* rutile TiO2 in P42/mnm, vanadium (V, which isn't a vacancy) on Ti's site, charge -1, spin 1, about D2h symmetry, nucleus: O with 2 Ti at 1.91 to 1.93 Å and 1 V at 2.00 Å, 2.0 Å from the atom with the most spin, mean of 2 alike: r2SCAN on HSE06 geometries quadrupolar coupling constant χ of oxygen-17 -1.42 MHz, net unpaired spin inside the atomic Voronoi polyhedron 0.002 electrons